Computed values

Formula  Symmetry  Functional  Remark  Result
Sr2Pt4GaAl3  P-4m2  DFT-r2SCAN  -  formation energy per atom -1.03 eV atom⁻¹
C4H7Al3FN2O12P3  P-1  r²SCAN+rVV10  -  modulus of rigidity (G) 17.9 GPa; tensile modulus 45.4 GPa; Poisson's ratio 0.27; crystallographic density Dx 2.08 g/cc; inverse volume compressibility 27.1 GPa; AU 1.4
C11H9AgClN3S  P-1  r²SCAN+rVV10  -  zz component of the Cl electric-field-gradient tensor in its principal axis system 7.80 ×10²¹ V/m²; asymmetry parameter of the electric field gradient at Cl 0.28; absolute value of the nuclear quadrupole coupling constant of chlorine 15.4 MHz; highest pure quadrupole resonance frequency of chlorine 7.81 MHz
Ta8NbMo2  C2/m  DFT-r2SCAN  metallic, and in good metals electrons carry most of the heat  Pugh's ratio B/G 3.11; longitudinal elastic wave velocity (vl) 4.49 km/s; shear sound velocity 2.13 km/s; average acoustic velocity 2.40 km/s; ΘD 275 K; κL,min 0.72 W m⁻¹ K⁻¹
BaIrGa4  Pmma  DFT-r2SCAN  -  Ba 5d projected DOS at the Fermi level (states/eV per Ba atom) 0.30; Ir 5d projected DOS at the Fermi level (states/eV per Ir atom) 0.35; Ga 4s projected DOS at the Fermi level (states/eV per Ga atom) 0.036; Ga 4p projected DOS at the Fermi level (states/eV per Ga atom) 0.28
CaFeV(P2O7)2  P1  r²SCAN+U  -  O 2p orbital occupancy per atom 5.0; VBM-referenced center of mass of the occupied O 2p partial DOS -4.72 eV
SrPtSn3  I4mm  DFT-r2SCAN  -  elastic modulus c11 98.1 GPa; elastic modulus c12 51.3 GPa; elastic modulus c13 58.0 GPa; elastic modulus c33 103 GPa; elastic modulus c44 21.4 GPa; elastic modulus c66 25.0 GPa
Ca2Ni4SnSi  P-3m1  DFT-r2SCAN  -  R(450 nm) 50 %; R(550 nm) 43 %; R(633 nm) 49 %; R(650 nm) 50 %
Cs2URu3O12  R-3m  DFT-r2SCAN  -  D(EF) with spin-orbit interaction 0.22 per eV per atom
Ca2Pd3PtSb4  P-4m2  DFT-r2SCAN  -  ε′(633 nm) -6.2; imaginary part of the dielectric constant at a wavelength of 633 nm 7.8
NaTiO(PO4)  P21/c  DFT-r2SCAN  -  compression modulus 97 GPa
K4ZnPu3O12  Im-3m  r²SCAN+U  -  minimum plutonium–oxygen bond distance d_min 1.96 Å; minimum zinc–oxygen bond distance d_min 2.22 Å; minimum potassium–oxygen bond distance d_min 2.96 Å